compound & case & functional & remark & C 1s XPS binding energy referred to the vacuum level of the surface before adsorption and calibrated to a single measured peak [eV] \\
\hline
a-SiO2 functionalized with OH at 4.1 groups/nm² & C atom (in C5H9N2, which has no bond to the surface; bonded to 3 H and N; one of 2 alike) of reacted 1,3-dimethylimidazol-2-ylidene (turned into C5H9N2 (with H from the slab, with no bond to the surface)), adsorption density 0.69 nm⁻² & HSE06 ΔSCF on r2SCAN+rVV10 geometries & its lab check passed, but had no case like this; one small patch, and a learned potential made the glass; the surface is metastable, as it has a lower form; other products may be lower & 292.25 \\